Calculated properties

[binary-encounter-Bethe (BEB) theory on G0W0 levels//ωB97X-D3(BJ)] gaseous AlCl2(OCH2CF3), name: dichloro(2,2,2-trifluoroethoxo)aluminium (remark: this method missed its lab check): maximum total EI cross section = 17.3 Å²
[rev-vdW-DF2] adsorbate layer of Al(CH3) on NiAl(100) with Al termination, supercell area of 1.0 nm²: φ (coverage 9.0 nm⁻²) = 4.34 eV, mean net charge per adsorbate from Bader analysis, coverage 9.0 per nm² = 0.02 e, φ (coverage 10.0 nm⁻²) = 4.25 eV, mean net charge per adsorbate from Bader analysis, coverage 10.0 per nm² = -0.01 e
[HSE06 on r2SCAN geometries] amorphous In-Ga-Zn-O (In:Ga:Zn = 3:1:1), metal with a share of the trapped electrons at an O vacancy holding one H (charge -1; with two electrons trapped on metals) (remark: such values missed their lab check, which had only other elements; a learned potential made the glass; most sites may ionize in a larger cell; some sites include a lasting rearrangement of the glass; most sites are probably less stable than at charge +1): 3-site mean of the magnitude of C_Q = eQV_zz/h for In-115 bound to 5 O = 148 MHz
[LAK on r2SCAN geometries] Pb-substituted GaAs (F-43m, 1.56% Pb occupancy on the Ga site, 3.4×10²⁰ cm⁻³), neutral dopants arranged periodically, fixed undoped r2SCAN cell, without spin-orbit interaction (remark: not checked against measurements): calculated band gap E_g of the undoped host = 1.416 eV
[LAK on r2SCAN geometries] gallium zinc oxide (amorphous, 1 Ga per 2 Zn), O atom (bonded to 1 Ga and 3 Zn; 3.56 Å from the defect) at an O vacancy with one H 4.0 Å away (charge -1; as H on metal; the missing O was bonded to 1 Ga and 2 Zn; the metals nearest to the vacant site are Zn at 1.4 Å, Zn at 1.7 Å, Ga at 2.1 Å, Ga at 3.1 Å and Zn at 3.2 Å) (remark: such values missed their lab check; a learned potential made the glass; metals trap two of the electrons, and in HSE06 such forms are almost never as stable as charge +1): ¹⁷O C_Q = 2.80 MHz
[TASK] O vacancy with 2 La in place of Hf and Zr beside it near the interface of orthorhombic Hf0.5Zr0.5O2(100) on amorphous Al2O3, within non-crystalline Al2O3, 0.0 Å from interface no. 1 (remark: one site in one model; shallow levels aren't counted): most stable charge state for E_F at the valence band maximum of orthorhombic Hf0.5Zr0.5O2 = 0.00 e, favored charge state at E_F = E_C of orthorhombic Hf0.5Zr0.5O2 = -2 e
[ωB97M-V/C-PCM//B3LYP-D4] NH3-promoted aqueous-phase hydrolysis of the Zr-O linkage in the Zr(OH)3-OZr(OH)3 cluster representing ZrO2, hydrolytic pathway, 1 M etchant, 3 added explicit waters (remark: this method missed its lab check; rough, as its top isn't a saddle; the metal has fewer neighbors than in many solids, so may react far more easily than its film; the metal may hold too few waters; ωB97M-V's barriers on metals are below measured ones; forms with a further bridge, which can be much lower, were left out): maximum Gibbs energy rise from the reactants or any minimum to a later transition state at 25 °C = 55.9 kJ/mol, log10 of the Eyring rate constant per bond (s⁻¹) at 25 °C and 1 M etchant = 3.0
[PBEsol on r2SCAN geometries] Ni2Al3 in P-3m1, Cr on Al's site, the lowest of the inequivalent sites, rich limits set by the pure elements or spontaneous vacancies, ignoring other compounds (remark: not checked against measurements): Cr impurity formation energy in the Ni-rich limit, referenced to bulk Cr = 1.20 eV, Cr impurity formation energy in the Al-rich limit, referenced to bulk Cr = 2.23 eV
[r2SCAN on HSE06 geometries] A-type La2O3, chromium-on-lanthanum substitution, charge -2, spin 5/2, about C1 symmetry, nucleus: O with 5 La at 2.42 to 2.80 Å, 3.0 Å from the atom with the most spin (remark: this charge is never the stable one; the ground state is unsure): ¹⁷O quadrupole coupling constant = 0.76 MHz, atomic spin population (Voronoi partitioning) = 0.062 electrons
[HISS] normal O site near the interface of an amorphous SiO2 film on amorphous InGaZnO4 (model 2), 4.2 Å into the amorphous InGaZnO4 from interface 1, total charge +1, reaction: O-H → H on another O, sought towards the channel's middle (remark: one path at one site in one model; an end point may not be fully relaxed; the climb out of an intermediate well exceeds this barrier; more than one step, with one saddle converged; not checked against measurements): activation energy of the forward reaction = 0.41 eV
[r2SCAN+rVV10] one H atom on free-standing monolayer 1H-MoS2 with O in place of one S of the upper face, deposited from below, where it comes to rest: height above the sheet's mid-plane = -2.73 Å, H Bader charge = 0.00 e, m_H within the PAW augmentation sphere = 0.05 μ_B, nearest-neighbor distance from guest H to sheet S = 1.38 Å, greatest distance by which a membrane atom is displaced = 0.23 Å, total magnetic moment μ_tot (spin contribution) = 1 μ_B
[r2SCAN on HSE06 geometries] HfO2 in Pca21, Si on Hf's site next to Ta on Hf's site, charge -2, spin 1/2, about C1 symmetry, nucleus: Hf with 7 O at 2.03 to 2.25 Å, 3.48 Å from the atom with the most spin (remark: the electron may be partly the host's own): atomic spin population (Voronoi partitioning) = 0.003 electrons